A neutral Mo antisite on the W site in ordered W$_{0.5}$Mo$_{0.5}$Si$_2$ [C2/m] (36-atom cell, from the pure elements) was studied in DFT-PBEsol, where its defect formation energy equals -0.5 eV.
Within DFT (r2SCAN), a neutral vacant P site (site 5 of 7) in InAl$_6$P$_7$ [Cm] (42-atom cell, from the pure elements) (remark: doubtful: it includes the strain energy of another functional's geometry) is found to have a defect formation energy of 4.8 eV.